DFT results

When oxygen vacancy in TiN(001)/m-HfO₂(010)/TiN(001) stack with 7.5 extra O atoms per nm² (distance to the outermost electrode plane 4.1 Å, interface 1, in HfO₂ (monoclinic), coordination 3 Hf, sheet density 9.4×10¹³ cm⁻²) is calculated with hybrid DFT (HSE06) (remark: one site in one model; the defect moves or rebonds away from this site; includes another atom's leaving its site; only metastable here; includes a wider rearrangement of the stack; not checked against measurements), the E_form (E_F = electrode Fermi level, μ referenced to molecular O₂) is 5.85 eV, the scavenging energy to move this site's O into the electrode (negative if favourable), on an inner site of the electrode's N, which is pushed towards the interface or into it is 5.28 eV, the gettering energy of this site's O at pre-existing N vacancies in the electrode (negative = favorable) is 1.11 eV and the interface segregation energy of O from this site, nearer interface (negative if favourable) is 3.58 eV.